Computed values

VWO₅ (P4/n, No. 85) by r2SCAN+U+rVV10 -> shear modulus 36 GPa, Young's modulus 81 GPa
Na₃Ba₂Th₃F₁₈ (Im3̄m, No. 229), (211)-oriented surface by r2SCAN (remark: perhaps lowered by a distortion) -> surface energy 0.60 J/m²
BiO₂ (P2₁, No. 4) by r2SCAN -> shear modulus 39 GPa, Young's modulus 103 GPa
MoHg₆As₇P₇ (R3, No. 146) by HSE06 -> computed least direct gap 0.53 eV